First-principles data

the (101) tetragonal Ba122 surface (I4/mmm) (11.2 Å film) was studied in PBEsol (remark: doubtful), where its surface energy equals 1.4 J/m2.
the (110) ordered Cd₀.₅Zn₀.₅Te surface (I4̄2d) (8.9 Å film) was studied in PBEsol, where its surface energy equals 0.3 J/m2.
the (110) rock-salt titanium carbide surface (15.3 Å film) was studied in LDA (remark: doubtful: it includes the strain energy of another functional's geometry), where its surface energy equals 4.1 J/m2. In experiments on TiC (Fm-3m), the mean surface energy is 1.19 J/m² (face).
the (112̄0) ordered MgS₀.₅Se₀.₅ surface (P3m1) (8.3 Å film) was studied in PBE, where its surface energy equals 0.4 J/m2.
The (001) surface of Mg (Fm-3m) (20.3 Å film) was studied in PBE, where its surface energy equals 0.7 J/m2. Measurements on Mg (P63/mmc) find a mean surface energy of 0.79 J/m².
The (001) surface of cubic CoSe2 (Pa-3) (11.7 Å film) was studied in PBE (remark: doubtful), where its surface energy equals 0.4 J/m2.
Within LDA, the (001) surface of NbW2Si6 (C2/m) (18.1 Å film) (remark: doubtful: it includes the strain energy of another functional's geometry) is found to have a surface energy of 3.0 J/m2.
Within SevenNet-0 (machine-learned potential), the (110) Ag₂La surface (Imma) (10.0 Å film) is found to have a surface energy of 0.8 J/m2.
Within optB88-vdW, the (112̄0) GaInS₃ surface (R3c) (6.4 Å film) (remark: doubtful: it includes the strain energy of another functional's geometry) is found to have a surface energy of 0.5 J/m2.
the (110) L10 iron palladium surface (5.7 Å film) was studied in MACE-MPA-0 (machine-learned potential), where its surface energy equals 1.7 J/m2.
The (101) surface of Re2B (I4/mcm) (5.2 Å film) was studied in LDA, where its surface energy equals 3.7 J/m2.
Within PBEsol, the (010) surface of TaNbP2 (Pmm2) (14.9 Å film) is found to have a surface energy of 3.0 J/m2.
the (100) ordered PbSe₀.₅Te₀.₅ surface (C2/m) (21.7 Å film) was studied in MACE-MPA-0 (machine-learned potential), where its surface energy equals 0.2 J/m2.
Within SevenNet-0 (machine-learned potential), the (110) Fe₃Sn surface (Fm3̄m) (6.3 Å film) is found to have a surface energy of 1.3 J/m2.
The (11-20) surface of TiSiC2 (P63mc) (6.4 Å film) was studied in SevenNet-0 (machine-learned potential), where its surface energy equals 2.3 J/m2.
Within MACE-MPA-0+D3(BJ) (machine-learned potential), the (010) ordered Mg₀.₅Zn₀.₅O surface (Pmc2₁) (16.8 Å film) is found to have a surface energy of 1.6 J/m2.
The (001) facet of moganite (silica) (3.4 Å film) was studied in SevenNet-0 (machine-learned potential), where its surface energy equals 0.9 J/m2. Experimentally, SiO2 (phase not stated) has a mean surface energy of 0.287 J/m² (surface free energy in vacuo).
the (110) rock-salt scandium nitride surface (Fm3̄m) (12.8 Å film) was studied in PET-OMAD-S (machine-learned potential), where its surface energy equals 2.9 J/m2.
Within PBE, the (112̄0) ordered Ga₀.₆Al₀.₄P surface (R3m) (5.8 Å film) is found to have a surface energy of 0.9 J/m2.
the (010) ordered Ta₀.₅Nb₀.₅As₀.₅P₀.₅ surface (Imm2) (8.5 Å film) was studied in r2SCAN (remark: doubtful: it includes the strain energy of another functional's geometry), where its surface energy equals 2.7 J/m2.
Within PBE, the (010) AlAs₆Ga₅ surface (Cm) (6.1 Å film) (remark: doubtful: the reference from which the result counts may be unsound) is found to have a surface energy of 0.6 J/m2.
Within r2SCAN, the (010) surface of WMoGeSi3 (Amm2) (4.6 Å film) is found to have a surface energy of 2.1 J/m2.
Within PBEsol, the (111) surface of NiAg3 (Pm-3m) (6.9 Å film) (remark: doubtful: it includes the strain energy of another functional's geometry) is found to have a surface energy of 1.2 J/m2.
the (110) chalcopyrite silver gallium sulfide surface (I4̄2d) (4.0 Å film) was studied in PET-OMAD-S (machine-learned potential), where its surface energy equals 0.4 J/m2.